Simulation summary

Compound, Symmetry, System, Functional, Remark, Result
Ir, Fm-3m, Zn on Ir's site at the top of the slip by 1/6[11-2] on (111), r2SCAN, not checked against measurements, "segregation energy (on the site nearest the fault plane, negative if bound) -0.169 eV; change in the fault energy per 1% of sites (estimated for a dilute random solution) -7.6 mJ/m²"
α-cristobalite SiO2(101) slab terminated by 4.9 single Si–OH groups per nm² of surface, -, "etch step (*O)3Si(CF3) + HF(g) → (*O)2SiF(CF3) + *OH (HF breaking the Si-O back bond), in-plane cell area of 1.63 nm²", r2SCAN+rVV10, -, theoretical gap of the thin slab with its surface states (before the step) 6.75 eV; theoretical gap of the thin slab with its surface states (at the transition state) 6.68 eV; theoretical gap of the thin slab with its surface states (with the products adsorbed) 6.74 eV
CuAl2, #140, "antisite disorder, chemical long-range order 0.51 on a scale from 0 for random to 1 for ordered", r2SCAN on PBEsol geometries, "the lattice partly rebuilt itself on relaxing; a cell changed shape, which a film might not allow", density of states at the Fermi level 0.30 states/(eV atom); energy above the perfect crystal 0.110 eV/atom
fluorinated monoclinic HfO2(-111) surface at a F coverage of 18.3 nm⁻², -, "ligand transfer F* + SiCl2(CH3)2 → Cl* + SiFCl(CH3)2, which hands Cl to a top Hf atom (originally bonded to 5 F and 3 O), cell area 1.31 nm²", r2SCAN+rVV10, "not checked against measurements; the starting site has a lower form; the surface is metastable, as it has a lower form", "adsorption energy before reaction (negative if bound) -0.57 eV; reaction energy (from the separated reactants to the adsorbed products, before desorption) 0.63 eV"
a-InGaZnO (In:Ga:Zn = 1:2:1), -, "Ga atom (bonded to 4 O at 1.83 to 1.88 Å) (the lower in coupling of 2 such), no defects, quench #2", r2SCAN, such values missed their lab check; a learned potential made the glass, quadrupole coupling C_Q of ⁷¹Ga 7.5 MHz; field-gradient asymmetry η 0.42
NiPdGe, #129, r²SCAN geometry, r2SCAN + SOC, -, "product ρλ of resistivity and mean free path (constant mean free path, along a) 25.9 ×10⁻¹⁶ Ω m²; product ρλ of resistivity and mean free path (constant mean free path, along c) 30.2 ×10⁻¹⁶ Ω m²; product ρλ of resistivity and mean free path (constant mean free path, from the conductivity's mean over directions) 27.2 ×10⁻¹⁶ Ω m²"
InGaZnO4 (amorphous), -, "reaction Zn-O + HF → Zn-F + H-O of one molecule with one Zn-O bond, at a single typical bond 2.08 Å long, where the attacked zinc has 5 Zn–O bonds and the leaving oxygen has 3 O–Zn and 1 O–In bonds, the reacting one at 86°, 110° and 116° to the others", PBE0-D3(BJ) on r2SCAN+rVV10 geometries, the same calculation in r2SCAN+rVV10 missed its lab check on reaction energies; a learned potential made the glass; other bonds change too; the search is unsure in glasses with a metal; the molecule falls apart with no barrier, "reaction energy (from the free gas and the empty glass, negative if favourable) -0.36 eV"
reaction Mo((CH3)3CN)2(N(CH3)2)(NH2)* + H* → Mo((CH3)3CN)2(NH2)* + HN(CH3)2* on Mo/N-terminated β-Mo2N(001), -, -, harmonic transition-state theory on optB88-vdW//rev-vdW-DF2, "the same calculation in rev-vdW-DF2 missed its lab check on barriers; the program warned about an electronic state; the saddle is only one stage's, and another may be higher; DFT didn't follow the whole path", "log10 of the forward rate constant in s⁻¹ (200 °C, per site at unit coverages) -4.9; log10 of the forward rate constant in s⁻¹ (300 °C, per site at unit coverages) -1.8; log10 of the forward rate constant in s⁻¹ (400 °C, per site at unit coverages) 0.5; log10 of the backward rate constant in s⁻¹ (300 °C, per site at unit coverages) 4.8"